* P63/mmc Tc(0001) on C2/c Al2Ge2O7(11-1): r2SCAN+rVV10 with HSE06 band edges (remark: this method failed a lab check: a barrier's change between two metals on one substrate) n-SBH 1.25 eV, p-SBH 4.41 eV
* sodium(110) [Im$\bar{3}$m] contact to thallium bromide (110) [Pm$\bar{3}$m]: r2SCAN+rVV10 with HSE06 band edges (remark: this method failed a lab check: a barrier's change between two metals on one substrate) n-SBH -0.466 eV, p-SBH 2.32 eV
* Pt(111) on In2O3(110) (bixbyite structure): r2SCAN+rVV10 with HSE06 band edges n-SBH 0.208 eV
* palladium diarsenide (100) [Pa$\bar{3}$] contact to lanthanum oxyfluoride (001) [P4/nmm], fit 3: r2SCAN+rVV10 with HSE06 band edges (remark: this method failed a lab check: a barrier's change between two metals on one substrate) n-SBH 3.74 eV, p-SBH 2.66 eV
* ScAs on AlP(001): r2SCAN with HSE06 band edges (remark: this method failed a lab check: a barrier's change between two contacts on one III–V crystal; this method failed a lab check: a barrier's change between two nitrides or other such compounds on Si or Ge) n-SBH 1.05 eV, p-SBH 1.21 eV
* P6/mmm TaB2(0001) on R-3m Ba3P2O8(01-15), fit 2: r2SCAN+rVV10 with HSE06 band edges (remark: this method failed a lab check: a barrier's change between two metals on one substrate) n-SBH 2.22 eV, p-SBH 4.84 eV
* tantalum triselenide (10$\bar{1}$) [P2$_{1}$/m] contact to cadmium selenide (110) [F$\bar{4}$3m], fit 2: r2SCAN+rVV10 with HSE06 band edges (remark: this method failed a lab check: a barrier's change between two metals on one substrate) n-SBH 0.559 eV, p-SBH 0.831 eV
* C2/m CuAl(001) on P-4m2 HgCdTe2(001) [zincblende (100)]: r2SCAN+rVV10 with HSE06 band edges (remark: this method failed a lab check: a barrier's change between two metals on one substrate) n-SBH -0.166 eV, p-SBH 0.598 eV
* NiSi2 on CdSe(0001): r2SCAN with HSE06 band edges (remark: this method failed a lab check: a barrier's change between two contacts on one III–V crystal; this method failed a lab check: a barrier's change between two nitrides or other such compounds on Si or Ge) n-SBH 0.0151 eV, p-SBH 1.40 eV
* aluminum(110) [Fm$\bar{3}$m] contact to gallium nitride (11$\bar{2}$0) [P6$_{3}$mc], fit 2: r2SCAN+rVV10 with HSE06 band edges (remark: this method failed a lab check: a barrier's change between two metals on one substrate) n-SBH 0.980 eV, p-SBH 2.22 eV; vs experiment: Al on GaN: Schottky barrier for electrons = 0.8 eV (chemically cleaned, air-exposed surface, SXPS), Schottky barrier for holes = 2.5 eV (chemically cleaned, air-exposed surface, SXPS)
* lead(100) [Fm$\bar{3}$m] contact to CaGa$_{4}$O$_{7}$(110) [C2/c]: r2SCAN+rVV10 with HSE06 band edges (remark: this method failed a lab check: a barrier's change between two metals on one substrate) n-SBH 1.03 eV, p-SBH 3.45 eV
* a-Al$_{0.5}$Ta$_{0.5}$O$_{1.22}$N$_{0.52}$ gate dielectric on 4H-SiC: r2SCAN with hybrid band edges (remark: a learned potential made the glass; this method failed a lab check: barrier for electrons) conduction-band offset ΔE$_{c}$ (Al$_{0.5}$Ta$_{0.5}$O$_{1.22}$N$_{0.52}$ relative to 4H-SiC) -0.135 eV
* ruthenium aluminide (110) on top of strontium oxide (001) (rock salt type): r2SCAN+rVV10 with HSE06 band edges n-SBH 1.77 eV
* dysprosium dihydride (111) [Fm$\bar{3}$m] contact to gallium antimonide (110) [F$\bar{4}$3m]: r2SCAN+rVV10 with HSE06 band edges (remark: this method failed a lab check: a barrier's change between two metals on one substrate; 4f levels left out) n-SBH 0.440 eV, p-SBH 0.175 eV
* tantalum diboride (0001) [P6/mmm] contact to Ag$_{2}$ZnSiS$_{4}$(010) [Pc], fit 2: r2SCAN+rVV10 with HSE06 band edges (remark: this method failed a lab check: a barrier's change between two metals on one substrate) n-SBH 1.21 eV, p-SBH 1.77 eV
* niobium nitride (100) [Fm$\bar{3}$m] contact to strontium nitride iodide (10$\bar{1}$4) [R$\bar{3}$m]: r2SCAN+rVV10 with HSE06 band edges (remark: this method failed a lab check: a barrier's change between two metals on one substrate) n-SBH 0.614 eV, p-SBH 2.19 eV
* actinium(111) [Fm$\bar{3}$m] contact to beryllium silicon nitride (010) [Pna2$_{1}$]: r2SCAN+rVV10 with HSE06 band edges (remark: this method failed a lab check: a barrier's change between two metals on one substrate) n-SBH 3.28 eV, p-SBH 3.22 eV
* pentavanadium trisilicide (110) [I4/mcm] contact to calcium oxide (100) [Fm$\bar{3}$m], fit 2: r2SCAN+rVV10 with HSE06 band edges (remark: this method failed a lab check: a barrier's change between two metals on one substrate) n-SBH 1.20 eV, p-SBH 4.11 eV
* molybdenum(110)/gallium(II) sulfide monolayer: r2SCAN+rVV10 with HSE06 band edges (remark: this method failed a lab check: a barrier's change between two contacts, against spectra) n-SBH 0.849 eV, p-SBH 2.43 eV
* Sc3Si5 on SiGe(110): r2SCAN with HSE06 band edges n-SBH 0.677 eV, p-SBH 0.358 eV
* niobium nitride (10$\bar{1}$0) [P$\bar{6}$m2] contact to potassium niobate (100) [Amm2], fit 2: r2SCAN+rVV10 with HSE06 band edges (remark: this method failed a lab check: a barrier's change between two metals on one substrate) n-SBH -0.0417 eV, p-SBH 3.33 eV
* Im-3m Nb(100) on I41/a CaMoO4(001): r2SCAN+rVV10 with HSE06 band edges (remark: this method failed a lab check: a barrier's change between two metals on one substrate) n-SBH 0.344 eV, p-SBH 4.48 eV
* indium/indium phosphide (110) metal-semiconductor junction: r2SCAN with HSE06 band edges (remark: this method failed a lab check: a barrier's change between two contacts on one III–V crystal; this method failed a lab check: a barrier's change between two nitrides or other such compounds on Si or Ge) n-SBH 0.452 eV, p-SBH 0.884 eV; vs experiment: In on InP: Schottky barrier for electrons = 0.3 eV (n-type, approximate typical value)
* aluminum(110) [Fm$\bar{3}$m] contact to lithium sulfide (111) [Fm$\bar{3}$m]: r2SCAN+rVV10 with HSE06 band edges (remark: this method failed a lab check: a barrier's change between two metals on one substrate) n-SBH 1.99 eV, p-SBH 2.34 eV
* platinum(111) on top of beryllium oxide (10$\bar{1}$0) (wurtzite type): r2SCAN+rVV10 with HSE06 band edges n-SBH 6.11 eV
* Ta$_{2}$Se/α-In$_{2}$Se$_{3}$ monolayer (octahedral indium down): r2SCAN+rVV10 with HSE06 band edges (remark: this method failed a lab check: a barrier's change between two contacts, against spectra) n-SBH -0.431 eV, p-SBH 1.97 eV
* sodium/aluminum arsenide (110) metal-semiconductor junction: r2SCAN with HSE06 band edges (remark: this method failed a lab check: a barrier's change between two contacts on one III–V crystal; this method failed a lab check: a barrier's change between two nitrides or other such compounds on Si or Ge) n-SBH 0.736 eV, p-SBH 1.26 eV
* zirconium digermanide/aluminum arsenide (110) metal-semiconductor junction: r2SCAN with HSE06 band edges (remark: this method failed a lab check: a barrier's change between two contacts on one III–V crystal; this method failed a lab check: a barrier's change between two nitrides or other such compounds on Si or Ge) n-SBH 0.757 eV, p-SBH 1.24 eV
* platinum(100) [Fm$\bar{3}$m] contact to bismuth oxybromide (001) [P4/nmm], fit 2: r2SCAN+rVV10 with HSE06 band edges (remark: this method failed a lab check: a barrier's change between two metals on one substrate) n-SBH -0.228 eV, p-SBH 3.02 eV
* gold/InAlP$_{2}$(001) metal-semiconductor junction: r2SCAN with HSE06 band edges (remark: this method failed a lab check: a barrier's change between two contacts on one III–V crystal; this method failed a lab check: a barrier's change between two nitrides or other such compounds on Si or Ge) n-SBH 1.25 eV, p-SBH 0.984 eV
* Nb$_{2}$B$_{3}$(010) [Cmcm] contact to barium fluoride (110) [Fm$\bar{3}$m]: r2SCAN+rVV10 with HSE06 band edges (remark: this method failed a lab check: a barrier's change between two metals on one substrate) n-SBH 1.73 eV, p-SBH 7.11 eV
* TiSi on AlP(001): r2SCAN with HSE06 band edges (remark: this method failed a lab check: a barrier's change between two contacts on one III–V crystal; this method failed a lab check: a barrier's change between two nitrides or other such compounds on Si or Ge) n-SBH 0.503 eV, p-SBH 1.75 eV